First-principles data

| Crystal | Theory | Result |
|---|---|---|
| P4/mmm FeNi(101) on Fm-3m Mg2Ge(111) | r²SCAN+rVV10 | shortest nearest-neighbor distance across the interface 2.50 angstrom; interface dipole (ID) 2.07 eV |
| Ag (100) [Fm-3m]/CoAl2O4 (100) [Fd-3m] | r²SCAN+rVV10 | shortest nearest-neighbor distance across the interface 2.28 angstrom; interface dipole (ID) -1.37 eV |
| Hf5Ge3 (0001) [P6_3/mcm]/Be2C (111) [Fm-3m] | r²SCAN+rVV10 | shortest nearest-neighbor distance across the interface 2.12 angstrom; interface dipole (ID) 0.302 eV |
| TaAs (001) [I4_1md]/HfZrO4 (101) [P-1] [baddeleyite (-101)] | r²SCAN+rVV10 | shortest nearest-neighbor distance across the interface 1.99 angstrom; interface dipole (ID) 1.40 eV |
| CoSn2 (101) [I4/mcm]/C (100) [Fd-3m] | r²SCAN+rVV10 | shortest nearest-neighbor distance across the interface 2.00 angstrom; interface dipole (ID) -1.32 eV |
| P63/mmc Hf(0001) on Fm-3m GeTe(111) | r²SCAN+rVV10 | shortest nearest-neighbor distance across the interface 2.73 angstrom; interface dipole (ID) 0.554 eV |
| Fd-3m LaRh2(110) on Cmcm InBr(110) | r²SCAN+rVV10 | shortest nearest-neighbor distance across the interface 2.54 angstrom; interface dipole (ID) -1.04 eV |
| NbN (10-10) [P-6m2]/YAlO3 (100) [Pnma] | r²SCAN+rVV10 | shortest nearest-neighbor distance across the interface 2.08 angstrom; interface dipole (ID) 0.886 eV |
| TaAs2 (100) [C2/m]/InSe (0001) [P-6m2] | r²SCAN+rVV10 | shortest nearest-neighbor distance across the interface 2.87 angstrom; interface dipole (ID) 0.599 eV |
| Mn5Ge3 (0001) [P6_3/mcm]/RbErO2 (0001) [R-3m] | r²SCAN+rVV10 | shortest nearest-neighbor distance across the interface 1.93 angstrom; interface dipole (ID) 4.51 eV |
| Pd (100) [Fm-3m]/C (100) [Fd-3m] | r²SCAN+rVV10 | shortest nearest-neighbor distance across the interface 2.00 angstrom |
| Fd-3m Si(111) on Pbcn AlTaO4(010) | r²SCAN+rVV10 | shortest nearest-neighbor distance across the interface 1.74 angstrom |
| Te (10-10) [P3_121]/InP (100) [F-43m] | r²SCAN+rVV10 | shortest nearest-neighbor distance across the interface 2.49 angstrom; interface dipole (ID) -0.630 eV |
| PtSn (10-10) [P6_3/mmc]/La2O3 (110) [Ia-3] | r²SCAN+rVV10 | shortest nearest-neighbor distance across the interface 2.08 angstrom; interface dipole (ID) 2.63 eV |
| Cmcm ScGe2(010) on I4/mmm Sr3Ti2O7(001), fit 2 | r²SCAN+rVV10 | shortest nearest-neighbor distance across the interface 2.02 angstrom; interface dipole (ID) 1.62 eV |
| Al (111) [Fm-3m]/BiTaO4 (010) [Pnna] | r²SCAN+rVV10 | shortest nearest-neighbor distance across the interface 1.75 angstrom; interface dipole (ID) 0.849 eV |